First-principles data

| crystal | system | method | remark | O 1s binding energy shift in the initial-state approximation, relative to the O mean in the pristine film [eV] | initial-state O 1s core-level binding energy shift relative to the same atom in the defect-free structure [eV] |
|---|---|---|---|---|---|
| amorphous In-Zn oxide (In:Zn = 2:1) | O atom (bonded to 3 In and 1 Zn; 2.80 Å from the defect) at an O vacancy (charge +2; the missing O was bonded to 3 In; nearest metals In at 2.3 Å, In at 2.3 Å, In at 2.4 Å, Zn at 3.1 Å and In at 3.6 Å) | r2SCAN | not checked against measurements; a learned potential made the glass; without the cell's charged background, about 0.2 eV higher per unit of positive charge; with the core hole its sign may differ | 0.90 | 0.46 |
| amorphous In-Zn oxide (In:Zn = 1:3) | O atom (bonded to 1 In and 3 Zn; 3.30 Å from the defect) at an O vacancy (charge +2; the missing O was bonded to 1 In and 3 Zn; nearest metals Zn at 2.4 Å, In at 2.4 Å, Zn at 2.5 Å, Zn at 2.7 Å and Zn at 2.9 Å) | r2SCAN | not checked against measurements; a learned potential made the glass; without the cell's charged background, about 0.2 eV higher per unit of positive charge; with the core hole its sign may differ | -0.11 | -0.06 |
| amorphous In-Ga oxide (In:Ga = 2:1) | O atom (bonded to 3 In; 2.75 Å from the defect) at an O vacancy (charge +2; the missing O was bonded to 4 In; nearest metals In at 2.2 Å, In at 2.3 Å, In at 2.3 Å, In at 2.5 Å and In at 3.6 Å) | r2SCAN | not checked against measurements; a learned potential made the glass; without the cell's charged background, about 0.2 eV higher per unit of positive charge; with the core hole its sign may differ | -0.03 | 0.66 |
| amorphous InGaZnO_x (In/Ga/Zn molar ratio 1/4/1) | O atom (bonded to 3 Ga; 3.02 Å from the defect) at an O vacancy holding one H (charge -1; as H on metal; the missing O was bonded to 3 Ga; nearest metals Ga at 1.7 Å, Ga at 1.7 Å, Ga at 1.7 Å, Ga at 3.5 Å and Ga at 3.7 Å) | r2SCAN | not checked against measurements; a learned potential made the glass; metals trap two of the electrons, and in HSE06 such forms are almost never as stable as charge +1; without the cell's charged background, about 0.2 eV higher per unit of positive charge; with the core hole its sign may differ | -0.52 | -0.02 |
| amorphous InGaZnO_x (In/Ga/Zn molar ratio 3/1/1) | O atom (bonded to 3 In and 1 Zn; 3.66 Å from the defect) at an O vacancy holding one H (charge -1; as H on metal; the missing O was bonded to 2 In and 2 Zn; nearest metals Zn at 1.9 Å, In at 2.2 Å, In at 2.3 Å, Zn at 2.3 Å and Zn at 3.0 Å) | r2SCAN | not checked against measurements; a learned potential made the glass; it may ionize in a larger cell; metals trap two of the electrons, and in HSE06 such forms are almost never as stable as charge +1; without the cell's charged background, about 0.2 eV higher per unit of positive charge; with the core hole its sign may differ | -0.23 | 0.10 |
| amorphous Ga-Zn-O with Ga:Zn = 1:5 | O atom (bonded to 1 Ga and 3 Zn; 3.79 Å from the defect) at an O vacancy (charge +2; the missing O was bonded to 4 Zn; nearest metals Zn at 1.9 Å, Zn at 2.0 Å, Zn at 2.3 Å, Zn at 2.4 Å and Ga at 2.9 Å) | r2SCAN | not checked against measurements; a learned potential made the glass; without the cell's charged background, about 0.2 eV higher per unit of positive charge; with the core hole its sign may differ | 0.01 | -0.17 |
| amorphous Ga-Zn oxide (Ga:Zn = 1:1) | O atom (bonded to 1 Ga and 3 Zn; to 4 Zn without the defect; 3.56 Å from the defect) at an O vacancy (charge +2; the missing O was bonded to 1 Ga and 2 Zn; nearest metals Zn at 1.9 Å, Ga at 2.4 Å, Zn at 2.4 Å, Ga at 2.7 Å and Zn at 2.8 Å) | r2SCAN | not checked against measurements; a learned potential made the glass; without the cell's charged background, about 0.2 eV higher per unit of positive charge; with the core hole its sign may differ | -0.33 | 0.25 |
| amorphous In-Ga-O with In:Ga = 1:1 | O atom (bonded to 2 In and 1 Ga; 3.50 Å from the defect) at interstitial H (charge -1; as a hydroxyl; nearest metals Ga at 2.3 Å, In at 2.6 Å, In at 2.7 Å, Ga at 2.7 Å and Ga at 2.7 Å) | r2SCAN | not checked against measurements; a learned potential made the glass; metals trap two of the electrons, and in HSE06 such forms are almost never as stable as charge +1; includes a lasting rearrangement of the glass; without the cell's charged background, about 0.2 eV higher per unit of positive charge; with the core hole its sign may differ | -0.51 | -0.24 |
| amorphous InGaZnO_x (In/Ga/Zn molar ratio 2/1/3) | O atom (bonded to 1 Ga and 3 Zn; 3.88 Å from the defect) at interstitial H (charge -1; as a hydroxyl; nearest metals Zn at 2.4 Å, Zn at 2.5 Å, Ga at 2.5 Å, In at 2.8 Å and Ga at 3.0 Å) | r2SCAN | not checked against measurements; a learned potential made the glass; metals trap two of the electrons, and in HSE06 such forms are almost never as stable as charge +1; includes a lasting rearrangement of the glass; without the cell's charged background, about 0.2 eV higher per unit of positive charge; with the core hole its sign may differ | 0.47 | -0.04 |
| amorphous In-Zn-O with In:Zn = 1:2 | O atom (bonded to 2 In and 2 Zn; 3.99 Å from the defect) at interstitial H (charge +1; as a hydroxyl; nearest metals Zn at 2.5 Å, Zn at 2.6 Å, Zn at 2.6 Å, Zn at 2.7 Å and Zn at 2.9 Å) | r2SCAN | not checked against measurements; a learned potential made the glass; without the cell's charged background, about 0.2 eV higher per unit of positive charge; with the core hole its sign may differ | -0.13 | 0.00 |
| amorphous In-Ga-O with In:Ga = 1:5 | O atom (bonded to 2 In and 2 Ga; 3.97 Å from the defect) at an O vacancy (charge +2; the missing O was bonded to 1 In and 2 Ga; nearest metals Ga at 1.7 Å, Ga at 2.3 Å, In at 2.5 Å, Ga at 3.0 Å and Ga at 3.2 Å) | r2SCAN | not checked against measurements; a learned potential made the glass; without the cell's charged background, about 0.2 eV higher per unit of positive charge; with the core hole its sign may differ | 1.04 | 0.15 |
| amorphous InGaZnO_x (In/Ga/Zn molar ratio 3/2/1) | O atom (bonded to 2 In and 1 Ga; 2.82 Å from the defect) at interstitial H (charge -1; as a hydroxyl; nearest metals Ga at 2.3 Å, In at 2.3 Å, In at 2.6 Å, In at 2.9 Å and Ga at 2.9 Å) | r2SCAN | not checked against measurements; a learned potential made the glass; it may ionize in a larger cell; metals trap two of the electrons, and in HSE06 such forms are almost never as stable as charge +1; without the cell's charged background, about 0.2 eV higher per unit of positive charge; with the core hole its sign may differ | -0.34 | -0.03 |